crystal, symmetry, case, theory, result
TiPtCu2, P4/mmm, -, BLYP, density of states within about 0.2 eV of the Fermi level 1.491 states/eV per atom; mean Fermi velocity 2.136 10⁵ m/s
Ti4CN2, I-4m2, -, r²SCAN, density of states within about 0.2 eV of the Fermi level 0.659 states/eV per atom
Pt3Fe3Sb2As, P-6, same cell size and shape as Fe3Ni3Sb2As, HSE, density of states within about 0.2 eV of the Fermi level 0.287 states/eV per atom; spin polarisation near the Fermi level -3.00 %; largest spin moment on one atom 2.971 μB
ScNbCo4, F-43m, "+2% biaxial strain in the (110) plane, other dimensions held", HSE, "density of states within about 0.2 eV of the Fermi level 0.644 states/eV per atom; energy relative to the unstrained cell 13.86 meV/atom; mean in-plane stress, positive in tension 8.520 GPa"
Al2ZnAgCa, Imm2, -, r²SCAN, "density of states within about 0.2 eV of the Fermi level 0.414 states/eV per atom; Drude plasma energy (mean over directions) 6.386 eV; resistivity times mean free path, ρλ (mean over directions) 10.77 10⁻¹⁶ Ω m²"
SnAg4Sb, P4mm, -, GGA-PBEsol, density of states within about 0.2 eV of the Fermi level 0.303 states/eV per atom; shear modulus (Hill average) 14.65 GPa; Young's modulus (Hill average) 41.64 GPa; elastic constant C11 108.4 GPa; elastic constant C12 69.99 GPa; elastic constant C13 73.87 GPa
MgSc3O, Pm-3m, -, MS0, density of states within about 0.2 eV of the Fermi level 0.533 states/eV per atom
Au3AsTe4, I-42m, +0.75% biaxial strain in the (001) plane, GGA-PBEsol, "density of states within about 0.2 eV of the Fermi level 0.442 states/eV per atom; energy relative to the unstrained cell 0.371 meV/atom; mean in-plane stress, positive in tension 0.260 GPa"
Al2RhPt2Ru, P-4m2, -, mBEEF, density of states within about 0.2 eV of the Fermi level 1.006 states/eV per atom
MoTi, Amm2, -, BEEF-vdW, density of states within about 0.2 eV of the Fermi level 1.198 states/eV per atom
TiAgCu4, F-43m, +4.5% shear strain between [001] and [110], DFT-LDA, density of states within about 0.2 eV of the Fermi level 0.687 states/eV per atom
PdIrZr6, I4/mmm, -, r2SCAN+SOC, density of states within about 0.2 eV of the Fermi level 0.875 states/eV per atom